Calculated properties

TlMnF3 (space group Pm-3m) by PBEsol0 (remark: not the ground state) → largest spin moment on one atom 4.656 μB; vs experiment: ordered moment 4.9 μB (cubic perovskite, for Mn, 4.2 K, neutron diffraction)
Sc₂YN₃ (space group P-3m1, no. 164) by PBE → bulk modulus 181 GPa
HfSc₂BaO₆ (space group P4/mmm, no. 123) by PBE → volume 13 Å³/atom
ZrHf₂S₂Se₄, 2D slab by r²SCAN → lattice constant a 6.483 Å, lattice constant b 11.24 Å, mean distance to the nearest neighbour 2.605 Å, height between the outermost atoms 3.154 Å, shortest distance from S to its first shell of neighbours 2.543 Å, longest distance from S to its first shell of neighbours 2.569 Å
Ruddlesden–Popper potassium tetrafluoronickelate by PBE+U → largest spin moment on one atom 1.792 μB; vs experiment: ordered moment 2 μB (K2NiF4 type, for Ni)
TiMoN2 (space group Pmm2) by PBE (remark: doubtful) → density of states within about 0.2 eV of the Fermi level 0.080 states/eV per atom
Cu3Au-type PtNi₃ by PBE → net moment 0.6 μB/atom; vs experiment: saturation moment per atom 0.415 μB (Cu3Au type, 0 K, ordered state)
CaCl2-type calcium bromide, +2.4% equibiaxial strain in (100) by GW (G0W0 from PBE) → calculated smallest direct gap 6.654 eV